formula & symmetry & case & method & remark & result \\
\hline
the reaction Al(CH3CH(CH2)CH3)2(acac)* → Al(CH3CH(CH2)CH3)(acac)* + CH3CH(CH2)CH3* on Al/Ni-terminated NiAl(110) & - & acac: acetylacetonate & harmonic transition-state theory on optB88-vdW//rev-vdW-DF2 & the same calculation in rev-vdW-DF2 missed its lab check on barriers & base-10 logarithm of the forward reaction rate constant in s⁻¹ at 200 °C 6.7; base-10 logarithm of the forward reaction rate constant in s⁻¹ at 300 °C 7.9; base-10 logarithm of the forward reaction rate constant in s⁻¹ at 400 °C 8.8; log10(k_rev/s⁻¹) at 300 °C, per site at unit coverages 3.0; log10 of the reactive sticking probability at 300 °C -2.0 \\
CoAl & Pm-3m & antiphase boundary on (110), with a shift of 1/2[1-11], after sliding sideways from the ideal structure & RPBE on r2SCAN geometries & the same calculation in r2SCAN missed its lab check & planar fault energy 957 mJ/m² \\